DFT results

Calculations on Cu₂SiS₃ in Cmc2₁, no. 36 with HSE06 yield a longest center-to-vertex distance in the Si coordination polyhedron of 2.243 angstrom. Calculations on ordered Sn₀.₂₅Si₀.₂₅Ge₀.₅ in Pmm2, no. 25 with r2SCAN yield a longest center-to-vertex distance in the Si coordination polyhedron of 2.577 angstrom. With r2SCAN, we obtain for silicon carbide in Imm2, no. 44 (-0.8% biaxial strain in the (100) plane) a longest center-to-vertex distance in the Si coordination polyhedron of 1.919 angstrom and a lattice strain Δd/d_0 of the (100) planes of 0.212 %. With r2SCAN, we obtain for ordered Sn₀.₅Ge₀.₂₅Si₀.₂₅ in Fmm2, no. 42 (-1% biaxial strain in the (100) plane) a longest center-to-vertex distance in the Si coordination polyhedron of 2.608 angstrom and a lattice strain Δd/d_0 of the (100) planes of 0.691 %.